gaseous WCl2Br3, name: tribromodichlorotungsten; G0W0@ωB97X-D3(BJ)//ωB97X-D3(BJ) (remark: not checked against measurements); binding energy of occupied level 19 (counted from the highest, with levels of like energy grouped) 24.7 eV; binding energy of occupied level 20 (counted from the highest, with levels of like energy grouped) 26.0 eV
the aqueous equilibrium [Hf(OH)2(H2O)6]²⁺ + C7H6O3 ⇌ [Hf(C7H4O3)(H2O)6]²⁺ + 2 H2O, ligand, in any protonation state: salicylate; ωB97M-V/C-PCM//B3LYP-D4 with no outer waters (remark: not checked against measurements, and ωB97M-V/SMD's mean absolute error on binding constants is 9.3 log units); log10 of the equilibrium constant at 25 °C 1.8
interstitial H in amorphous In-Zn oxide (In:Zn = 2:1), 168-atom sample no. 6; HSE06 (relaxed in HSE06) + transition-state theory with r2SCAN prefactors (remark: a learned potential made the glass; the activation energy is too high, to judge by measurements; the highest saddle's energy is only estimated; corrected for the glass's own relaxation); log10 of the defect's diffusivity in cm²/s (charge +1, at 100 °C) -14.3; log10 of the defect's diffusivity in cm²/s (charge +1, at 200 °C) -11.7; log10 of the defect's diffusivity in cm²/s (charge +1, at 300 °C) -10.1; log10 of the defect's diffusivity in cm²/s (charge +1, at 400 °C) -8.9
In₂O₃ (amorphous), O atom (bonded to 3 In; 3.62 Å from the defect) at interstitial H (charge +1; as a hydroxyl; nearest metals In at 2.5 Å, In at 2.6 Å, In at 2.6 Å, In at 3.0 Å and In at 3.4 Å); HSE06 on r2SCAN geometries (remark: such values missed their lab check; a learned potential made the glass); quadrupole coupling C_Q of ¹⁷O 5.13 MHz
alpha-cristobalite SiO₂ (101) surface carrying 4.9 × 10¹⁴ single silanols/cm², band of the O-H stretch of weakly hydrogen-bonded OH bonded to Si (the lower in wavenumber of 2 such; 2 modes per cell) at the reacting site before the step O-SiMe3* + Sn(NMe2)4 → O-Sn(NMe2)3* + SiMe3(NMe2) (earlier: SiMe3(NMe2) binds at O-H and loses NMe2 as HNMe2), 1.6 nm² cell; DFT-PBEsol (remark: such values missed their lab check in r2SCAN+rVV10); harmonic wavenumber (intensity-weighted mean) 3497 cm-1
amorphous InGaZnO_x (In/Ga/Zn molar ratio 1/4/1), Ga atom (bonded to 4 O; 3.54 Å from the defect) at an O vacancy holding one H (charge +1; as H on metal; the missing O was bonded to 2 Ga and 1 Zn; nearest metals Ga at 1.7 Å, Ga at 2.2 Å, Zn at 2.7 Å, Ga at 2.9 Å and Ga at 3.5 Å); DFT-r2SCAN (remark: not checked against measurements; a learned potential made the glass; without the cell's charged background, about 0.2 eV higher per unit of positive charge; with the core hole its sign may differ); initial-state Ga 1s binding-energy shift (relative to its element's mean in the defect-free film) 0.01 eV; initial-state Ga 1s binding-energy shift (relative to the same atom without the defect) -0.04 eV
amorphous InGaZnO4, O atom (neighbours In at 2.06 Å (which has 4 O), In at 2.07 Å (4 O), In at 2.17 Å (6 O); 2.48 Å from the defect) at an O vacancy (charge +2; the missing O was bonded to 3 In; nearest metals In at 2.1 Å, In at 2.2 Å, In at 2.4 Å, Ga at 3.2 Å and In at 3.3 Å); HSE06 ΔSCF on r2SCAN geometries (remark: not checked against measurements; a learned potential made the glass; without the cell's charged background, about 0.2 eV higher per unit of positive charge); core-level O 1s binding-energy shift (relative to its element's mean in the defect-free film) 0.26 eV
reaction Ru(EtCp)2* → Ru(EtCp)* + (EtCp)* on Ru(10-15) precovered with 5.9 O per nm², 1.69 nm² cell; optB88-vdW//rev-vdW-DF2 (remark: the same calculation in rev-vdW-DF2 missed its lab check on clean surfaces' barriers; the layer rearranges into a higher form than its reference, and a lower one may exist; an adsorbate's ring lies on the surface, and has nearly left its metal; an adsorbed state may be short-lived; the search may have missed a lower arrangement of the layer); activation barrier from the adsorbed reactant 0.42 eV
surface reaction SiH₃Cl(ads) → SiH₂Cl(ads) + H(ads) on Co/Si-terminated CoSi(100) with 13.7 Si adatoms per nm², 1.17 nm² cell; harmonic transition-state theory on optB88-vdW//rev-vdW-DF2 (remark: the same calculation in rev-vdW-DF2 missed its lab check on clean surfaces' barriers); log10 of the forward rate constant in s⁻¹ (200 °C) 4.9; log10 of the forward rate constant in s⁻¹ (300 °C) 6.0; log10 of the forward rate constant in s⁻¹ (400 °C) 6.7; log10 of the backward rate constant in s⁻¹ (300 °C, per site at unit coverages) -1.6; log10 of the reaction probability per collision from the gas (300 °C) -5.4
amorphous Ga-Zn oxide (Ga:Zn = 1:5), Ga atom (bonded to 4 O; 3.97 Å from the defect) at interstitial H (charge -1; as a hydroxyl; nearest metals Zn at 2.5 Å, Zn at 2.6 Å, Zn at 2.7 Å, Zn at 2.8 Å and Zn at 2.9 Å); DFT-r2SCAN (remark: such values missed their lab check; a learned potential made the glass; metals trap two of the electrons, and in HSE06 such forms are almost never as stable as charge +1; includes a lasting rearrangement of the glass); quadrupole coupling C_Q of ⁷¹Ga 20.3 MHz; field-gradient asymmetry η 0.58
ferroelectric o-phase (Pca21) Hf₀.₅Zr₀.₅O₂ (001) layer between two grounded Ti-terminated TiN (111) contacts, 8 cation planes thick, ordered alloy, rock-salt TiN strained to fit the film, single domain, polarization counted from cubic fluorite, with Sn in place of all the outermost cations at its top interface, polarized away from the top interface; spin-polarized r2SCAN+rVV10 on geometries relaxed without spin (remark: the same calculation in HSE06 missed its lab check; an interface reacted; the film became distorted at an interface); electron barrier (interface that the polarization points away from) 2.59 eV; electron barrier (interface that the polarization points toward) 0.64 eV; hole barrier (interface that the polarization points away from) 1.99 eV; hole barrier (interface that the polarization points toward) 3.95 eV
Si [Fd3̄m], perfect 60° dislocation with an interstitial He at its core,, Burgers vector 1/2⟨110⟩, line along ⟨110⟩, glide plane (111), core structure: glide set, with a 5/7 ring and its core atoms paired along the line, one defect per 15.4 Å of line; dielectric-dependent r2SCAN hybrid on r2SCAN geometries (remark: the same calculation in r2SCAN missed its lab check); binding energy to the dislocation (positive if they attract, charge 0) 0.80 eV